AsNb (I41md)
functional: DFT (r2SCAN)
formation energy from the elements: -0.79 eV atom⁻¹

AlCa2MoO6 (P21/c)
functional: r2SCAN+U
formation energy from the elements: -2.98 eV atom⁻¹

CuIrS4Sn (Imma)
functional: DFT (r2SCAN)
formation energy from the elements: -0.55 eV atom⁻¹

Cd2MgTe3 (Cc)
functional: r2SCAN+rVV10
formation energy from the elements: -0.69 eV atom⁻¹

CrNbO6Ti (P42nm)
functional: r2SCAN+U
formation energy from the elements: -2.93 eV atom⁻¹

Na2BaMg(PO4)2 (P-3)
functional: DFT (r2SCAN)
formation energy from the elements: -2.81 eV atom⁻¹

GeHfS (P4/nmm)
functional: DFT (r2SCAN)
formation energy from the elements: -1.18 eV atom⁻¹

Ba3IrO6 (P4/mnc)
functional: DFT (r2SCAN)
formation energy from the elements: -2.21 eV atom⁻¹

DyFMoO4 (P21/c)
functional: DFT (r2SCAN)
formation energy from the elements: -3.09 eV atom⁻¹

C2NY6 (C2/m)
functional: r2SCAN+rVV10
formation energy from the elements: -0.72 eV atom⁻¹

Ba2SrS3 (P-3m1)
functional: r2SCAN+rVV10
formation energy from the elements: -2.45 eV atom⁻¹

HfMg6O8 (Fm-3m)
functional: DFT (r2SCAN)
formation energy from the elements: -3.02 eV atom⁻¹

MgSnO3 (I4/mcm)
functional: DFT (r2SCAN)
formation energy from the elements: -1.95 eV atom⁻¹

Cs2Pt3Se4 (Fmmm)
functional: r2SCAN+rVV10
formation energy from the elements: -0.81 eV atom⁻¹

Ag5Cl2PS4 (Amm2)
functional: DFT (r2SCAN)
formation energy from the elements: -0.40 eV atom⁻¹

Pd5Cu4 (I4/mmm)
functional: DFT (r2SCAN)
formation energy from the elements: -0.08 eV atom⁻¹

Sr2FeMoO6 (C2/m)
functional: r2SCAN+U
formation energy from the elements: -2.55 eV atom⁻¹

Al4O15Sr6Y2 (C2)
functional: DFT (r2SCAN)
formation energy from the elements: -3.35 eV atom⁻¹

Sr6GaN5 (P63/mcm)
functional: DFT (r2SCAN)
formation energy from the elements: -0.76 eV atom⁻¹

Be3N2 (Ia-3)
functional: DFT (r2SCAN)
formation energy from the elements: -1.22 eV atom⁻¹
expt.: formation enthalpy -135 kcal/mol (from heat of explosion of lead azide-metal powder mixtures, explosion calorimetry)

Ca2MgPN (P4/mmm)
functional: DFT (r2SCAN)
formation energy from the elements: -1.11 eV atom⁻¹

bcc Fe
functional: DFT (r2SCAN)
formation energy from the elements: 0.00 eV atom⁻¹

Sr2SmCu2TaO8 (P4/mmm)
functional: DFT (r2SCAN)
formation energy from the elements: -2.64 eV atom⁻¹

N11Si6Y3 (P4bm)
functional: DFT (r2SCAN)
formation energy from the elements: -1.53 eV atom⁻¹

Sr3PBr3 (I4132)
functional: r2SCAN+rVV10
formation energy from the elements: -2.09 eV atom⁻¹

F6GaNa3 (P21/c)
functional: DFT (r2SCAN)
formation energy from the elements: -3.02 eV atom⁻¹

aragonite-type CO3Pb
functional: DFT (r2SCAN)
formation energy from the elements: -1.49 eV atom⁻¹
expt.: formation enthalpy -700 kJ/mol (cerussite, 298 K)

Ba2Cu3F12 (P-1)
functional: DFT (r2SCAN)
formation energy from the elements: -2.67 eV atom⁻¹

spinel CdMn2O4
functional: r2SCAN+U
formation energy from the elements: -1.85 eV atom⁻¹

Ca6GeO8 (Fm-3m)
functional: DFT (r2SCAN)
formation energy from the elements: -2.95 eV atom⁻¹

Bi4MgS7 (Cm)
functional: r2SCAN+rVV10
formation energy from the elements: -0.64 eV atom⁻¹

huntite-type B4Ga3O12Y
functional: DFT (r2SCAN)
formation energy from the elements: -2.60 eV atom⁻¹